Simulation summary

When the reaction aniline → NHPh* + H* (by N-H scission) on amorphous HfO2 with 6.7 F per nm² (1.19 nm² cell, gas at 10 Pa) is calculated with transition-state theory on ωB97M-V//r2SCAN+rVV10 (remark: r2SCAN+rVV10 missed its lab check on sticking probabilities; includes a rearrangement of the surface; one patch of a glass that a learned potential made; the product can fall back, so it assumes a further step that takes 1 s; the slab has a lower form; with estimated vibrations), the log10 of the net rate per site in s⁻¹, ignoring competing reactions (150 °C) is -13.6, the log10 of the net rate per site in s⁻¹, ignoring competing reactions (250 °C) is -11.2, the log10 of the net rate per site in s⁻¹, ignoring competing reactions (350 °C) is -11.1 and the log10 of the net rate per site in s⁻¹, ignoring competing reactions (450 °C) is -11.5.

When Si:In (Fd-3m, 3.12 at.% substitutional, N_In = 1.5×10²¹ cm⁻³) (neutral dopants in a periodic supercell, undoped r2SCAN lattice parameters, without SOC) is calculated with HSE06 on r2SCAN geometries (remark: not checked against measurements), the shift of the valence band edge on doping (aligned at the host's cores) is 0.322 eV, the spectral weight kept by the valence band edge is 82 %, the share of the valence band edge on In is 11 %, the shift of the conduction band edge on doping (aligned at the host's cores) is 0.088 eV, the spectral weight kept by the conduction band edge is 97 % and the share of the conduction band edge on In is 3.9 %.

We ran r2SCAN+rVV10//rev-vdW-DF2 on the ruthenium (0001) surface with adsorbed CH2CHCH2 (surface cell area 1.02 nm²) and found that its mean formation energy per adsorbate (1.0 per nm², against CH4(g) and H2(g)) is 1.67 eV, its mean formation energy per adsorbate (2.0 per nm², against CH4(g) and H2(g)) is 1.79 eV, its mean formation energy per adsorbate (2.9 per nm², against CH4(g) and H2(g)) is 1.86 eV, its mean formation energy per adsorbate (3.9 per nm², against CH4(g) and H2(g)) is 1.90 eV, its mean formation energy per adsorbate (4.9 per nm², against CH4(g) and H2(g)) is 2.34 eV and its mean formation energy per adsorbate (5.9 per nm², against CH4(g) and H2(g)) is 2.74 eV.

When the reaction Ta((CH3)3CN)(N(CH3)2)3(g) + 2 SiH4(g) → TaSi2(s) + CH3C(CH2)CH3(g) + 2 CH3NCH2(g) + 2 HCN(g) + 15/2 H2(g) is calculated with RPBE//rev-vdW-DF2 (remark: this method missed its lab check, putting depositions too far uphill), the electronic reaction energy is 5.44 eV, the reaction free energy with each gas at 1 bar (200 °C) is -1.86 eV, the reaction free energy with each gas at 1 bar (300 °C) is -3.13 eV and the reaction free energy with each gas at 1 bar (400 °C) is -4.41 eV.

We ran rev-vdW-DF2 on the reaction Rh(EtCp)(cod)* → Rh(cod)* + (EtCp)* on Rh(211) (cod: 1,5-cyclooctadiene) (remark: this method puts whole depositions too far uphill) and found that its reaction energy (each species adsorbed separately) is -1.69 eV.

We ran r2SCAN-D4//ωB97X-D3(BJ) on e + AlH(NH3) → H + Al(NH3)+ + 2e (dissociative ionization, gas phase) (remark: not checked against measurements) and found that its thermochemical threshold energy at 0 K is 8.07 eV.

We ran r2SCAN+rVV10 on the reaction Ru(tmm)(CO)3 → Ru(tmm)(CO)2* + CO (Ru(tmm)(CO)3 = tricarbonyl(trimethylenemethane)ruthenium) on α-cristobalite SiO2(101) with 4.9 Cl per nm² (1.63 nm² cell) (remark: this method missed its lab check on barriers) and found that its activation barrier (from the adsorbed state) is 1.87 eV and its transition-state energy (relative to the separated reactants) is 1.39 eV.

We ran rev-vdW-DF2 on the transition state for diffusion of N into the Al-terminated θ-CuAl2(001) surface (N coverage 1.4 atoms/nm², between the most stable surface site and the most stable subsurface site up to 2.15 Å deep) and found that its largest displacement of a host atom is 0.70 Å and its strain energy of the host lattice is 0.59 eV.